hexagonal tantalum(IV) selenide (space group P63/mmc, hexagonal) was studied in r2SCAN+SOC, where its density of states within about 0.2 eV of the Fermi level equals 0.568 states/eV per atom.
CSi4 (space group I-4m2) was studied in r2SCAN, where its density of states within about 0.2 eV of the Fermi level equals 0.063 states/eV per atom.
rhombohedral Y2InSe (space group R-3m, rhombohedral) was studied in PBEsol, where its density of states within about 0.2 eV of the Fermi level equals 0.490 states/eV per atom, its mean Fermi velocity equals 4.724 10⁵ m/s, its shear modulus (Hill average) equals 32.40 GPa, its Young's modulus (Hill average) equals 84.04 GPa, its elastic constant C11 equals 111.0 GPa and its elastic constant C12 equals 31.04 GPa.
Within optB88-vdW, ScNbP2 (space group R3m) is found to have a density of states within about 0.2 eV of the Fermi level of 0.087 states/eV per atom.
cubic Nb6SnBi (space group Pm-3, cubic) was studied in PBEsol+SOC, where its density of states within about 0.2 eV of the Fermi level equals 1.224 states/eV per atom.
Within r2SCAN, cubic MgHfPdIn (space group F-43m, cubic) is found to have a density of states within about 0.2 eV of the Fermi level of 0.392 states/eV per atom, a Drude plasma energy (mean over directions) of 5.070 eV and a resistivity times mean free path, ρλ (mean over directions) of 13.97 10⁻¹⁶ Ω m².
Within MS0, orthorhombic SrMgAgAl2 (space group Imm2, orthorhombic) is found to have a density of states within about 0.2 eV of the Fermi level of 0.455 states/eV per atom.
monoclinic La2Rh2Ag (space group P2/m, monoclinic) (biaxially strained by +1.2% in the (001) plane) was studied in vdW-DF, where its density of states within about 0.2 eV of the Fermi level equals 0.589 states/eV per atom.